| formula | system | theory | remark | result |
|---|---|---|---|---|
| amorphous SiO2 with 4.1 OH per nm² | reaction O-H* + WCl5 → O-WCl4* + HCl at a full inhibitor layer of (dimethylamino)trimethylsilane (bound by SiMe3(NMe2) + H* → SiC3H9* + C2H7N; 2.8 per nm²), 1.45 nm² cell | r2SCAN+rVV10 | one patch of a glass that a learned potential made; the slab has a lower form | reacting H-Cl distance at the transition state 1.44 angstrom; reacting W-O distance at the transition state 2.03 angstrom; reacting O-H distance at the transition state 1.35 angstrom; reacting W-Cl distance at the transition state 2.63 angstrom |
| amorphous HfO2 film surface with an areal OH density of 6.7/nm² | reaction O-H* + HfCp2Cl2 → O-Hf(C5H5)2Cl* + HCl (HfCp2Cl2 = dichlorobis(cyclopentadienyl)hafnium) at a full inhibitor layer of (dimethylamino)trimethylsilane (bound by SiMe3(NMe2) + H* → SiC3H9* + C2H7N; 2.5 per nm²), 1.19 nm² supercell | r2SCAN+rVV10 | one patch of a glass that a learned potential made | reacting H-Cl distance at the transition state 2.23 angstrom; reacting Hf-O distance at the transition state 3.10 angstrom; reacting O-H distance at the transition state 0.97 angstrom; reacting Hf-Cl distance at the transition state 2.51 angstrom |
| amorphous Al2O3 with 7.2 OH per nm² | reaction O-H* + MoO2Cl2 → O-MoO2Cl* + HCl at a full inhibitor layer of HCOOH (bound by HCOOH + OH* → CHO2* + H2O; 4.5 per nm²), less one molecule per cell,, 1.11 nm² cell | r2SCAN+rVV10 | an unconfirmed saddle; one patch of a glass that a learned potential made; the slab has a lower form | reacting H-Cl distance at the transition state 1.68 angstrom; reacting Mo-O distance at the transition state 2.15 angstrom; reacting O-H distance at the transition state 1.10 angstrom; reacting Mo-Cl distance at the transition state 3.54 angstrom |